DFT results

r²SCAN+rVV10 predicts that a surface Ni atom (bonded to 4 Si, and to Cl of the adsorbate; 0.2 Å above the adsorbate-free surface's top heavy atom; one of 2 alike) beside intact adsorbed SiH2Cl2 on clean NiSi(010) surface (indexed in Pnma with b as the shortest axis) (coverage 0.89 per nm²) (remark: the thin slab distorts; the surface is metastable, as it has a lower form; at best metastable, as a reacted form is lower) has a shortest bond length Ni-Si of 2.24 Å, a longest bond length Ni-Si of 2.37 Å and a bond length Ni-Cl (to the adsorbate) of 2.33 Å.